Calculated properties

We ran r2SCAN+rVV10 on a gain peak (mostly the Si-H stretch of SiH bonded to three Si) in the infrared difference spectrum (after less before, reacting groups only, field normal to the surface, 20 cm-1 line width) of the step SiH2Cl2(g) → SiHCl2* + H* (at an adatom and the nearest rest atom (bare Si and bare Si)) on bare Si(111)-2×2 with adatoms (cell covering 1.5 square nanometres) (remark: not checked against measurements; the product may have lower forms) and found that its IR intensity gained per cell (single-line equivalent at equal height) is 5.2 km/mol. When a gain peak (mostly the rock of CH3 bonded to O) in the infrared difference spectrum (after less before, reacting groups only, field normal to the surface, 20 cm-1 line width) of the step O-HfCl3* + MeOH → O-HfCl2(OMe)* + HCl (earlier: HfCl4 binds at O-H and loses Cl as HCl) on α-cristobalite SiO2(101) surface with 4.9 single silanol groups per nm² (cell covering 1.6 square nanometres) is calculated with r2SCAN+rVV10 (remark: not checked against measurements; the product may have lower forms), the IR intensity gained per cell (single-line equivalent at equal height) is 1.7 km/mol.